Calculated properties

We ran r2SCAN meta-GGA on VPd₂Au (Cmcm) and found that its total DOS at the Fermi energy calculated with SOC is 0.69 per eV per atom.
When TbCrO4 (I4122) is calculated with r2SCAN+U, the T_C (4f magnetic moments excluded) is 40 K, the MFA critical temperature neglecting the 4f magnetic moments is 57 K, the θ_CW without 4f moments is 57 K, the magnon energy bandwidth is 57 meV, the D_sw is 89 meV Å² and the A_ex is 0.45 pJ/m.
We ran r2SCAN meta-GGA on TiRh (Cmcm) and found that its mean imaginary part of the interband dielectric function from 800 to 2500 nm is 43.
We ran r2SCAN meta-GGA on K3NpO4 (P2/c) and found that its Np local moment is 1.78 μB.